Calculated properties

Compound, Space group, Case, Method, EA [eV]
KAs2, C2/m, "(010) surface, 10.9 Å film", HISS, 3.07